Simulation summary

1. AlHCp adsorbed on Al/Sc-terminated Al3Sc(111): rev-vdW-DF2 minimum bond length from adsorbed-species aluminum to surface scandium 2.71 Å, shortest bond from adsorbate Al to surface Al 2.84 Å, minimum bond length from adsorbed-species hydrogen to surface scandium 1.98 Å, longest Al-C bond length in the adsorbate 2.29 Å, maximum C-C bond length within the adsorbate 1.43 Å, length of the Al–H bond in the adsorbed state 1.71 Å